{"compound": "CdZn₂S₂Te", "space_group": "P3m1, no. 156", "system": "Liᵢ[0], 24-atom supercell, referenced to the pure elements", "method": "HSE06", "remark": "doubtful: it includes the strain energy of another functional's geometry", "E_f [eV]": 0.5}
{"compound": "Ca₆InO₈ (calcium indium oxide)", "space_group": "Fm3̄m, no. 225", "system": "In_Ca[0], 30-atom supercell, referenced to the pure elements", "method": "HSE06", "remark": "doubtful: it includes the strain energy of another functional's geometry", "E_f [eV]": 0.7}
{"compound": "Hf₆Al₂N (hafnium aluminum nitride)", "space_group": "Fm3̄m, no. 225", "system": "V_N[0], 36-atom supercell, referenced to the pure elements", "method": "r2SCAN-L", "remark": "doubtful: it includes the strain energy of another functional's geometry", "E_f [eV]": 3.4}
{"compound": "La3Pt2Cu2Ge4", "space_group": "Immm", "system": "neutral La vacancy (14-fold site), 33-atom cell, from the pure elements", "method": "PBEsol", "E_f [eV]": 4.2}
{"compound": "MgAgZn₂Se₄ (magnesium silver zinc selenide)", "space_group": "I4̄2m, no. 121", "system": "Arᵢ[0], 32-atom supercell, referenced to the pure elements", "method": "HSE06", "remark": "doubtful: it includes the strain energy of another functional's geometry", "E_f [eV]": 0.6}
{"compound": "Li-Zr-Rh-Sn compound LiZrRhSn", "space_group": "F4̄3m, no. 216", "system": "V_Sn[0], 32-atom supercell, referenced to the pure elements", "method": "SevenNet-l3i5 (machine-learned potential)", "E_f [eV]": 2.4}
{"compound": "Y-Rh-Pd-In compound Y₂Rh₃PdIn₂", "space_group": "P3m1, no. 156", "system": "Pdᵢ[0], 32-atom supercell, referenced to the pure elements", "method": "PBEsol", "E_f [eV]": -0.8}
{"compound": "PtS2", "system": "neutral S vacancy in a sheet, 36-atom cell, S-rich", "method": "PET-OMAD-S (machine-learned potential)", "E_f [eV]": 1.9}
{"compound": "Ca-Au-Al compound CaAu₃Al₇", "space_group": "R3̄c, no. 167", "system": "V_Al[0] (9-fold site), 44-atom supercell, referenced to the pure elements", "method": "r2SCAN", "E_f [eV]": 2.1}
{"compound": "TaW2Mo4", "space_group": "I4mm", "system": "neutral W-on-Ta antisite, 35-atom cell, from the pure elements", "method": "r2SCAN", "E_f [eV]": 0.5}
{"compound": "Pd₂O₃ (palladium(III) oxide)", "space_group": "Cmmm, no. 65", "system": "Pdᵢ[0], palladium-rich, 30 atoms/cell", "method": "r2SCAN", "remark": "doubtful: two programs disagree under PBEsol", "E_f [eV]": 2.6}
{"compound": "Ca6ZrSe8", "space_group": "Fm-3m", "system": "neutral Zr-on-Ca antisite, 30-atom cell, from the pure elements", "method": "HSE06", "remark": "doubtful: it includes the strain energy of another functional's geometry", "E_f [eV]": 2.6}